| Formula | Symmetry | Theory | m_h* (13° from c) [mₑ] | Hole effective mass along b [mₑ] | Hole effective mass at 13° from the normal to the bc plane [mₑ] |
|---|---|---|---|---|---|
| Ba1 Co2 O7 Sn2 | C2/m | r²SCAN+U | 4.6 | 8.4 | 16 |